DFT results

crystal & symmetry & functional & volume per atom [Å3/atom] \\
\hline
ZrIr2Si & Cmcm & PET-MAD-S 1.6 (machine-learned potential) & 15 \\